DFT (r2SCAN) gives CuTmO₂ [P6₃/mmc] a density of 7.55 g/cm³ and an energy above competing phases of 25 meV/atom.